Calculated properties

Compound  Symmetry  Functional  Volume [Å³ per atom]
Sc4C2STe  Amm2, no. 38  DFT-HSE06  17